First-principles data

Q: What does anisotropic Eliashberg theory in PBEsol give for Ba2AlGeSi2 (P-6m2)?
A: The superconducting critical temperature Tc (anisotropic Migdal–Eliashberg) is 7.0 K.

Q: What does anisotropic Eliashberg theory in PBEsol give for Li4H (Pm-3m)?
A: The superconducting critical temperature Tc (anisotropic Migdal–Eliashberg) is 16.0 K.

Q: What does anisotropic Eliashberg theory in PBEsol give for MgIn2 (Cmmm)?
A: The superconducting critical temperature Tc (anisotropic Migdal–Eliashberg) is 1.3 K.

Task: estimate the anisotropic Eliashberg theory in PBEsol result for ScMgRu2 (Fm-3m).
Answer: superconducting critical temperature Tc (anisotropic Migdal–Eliashberg) 1.9 K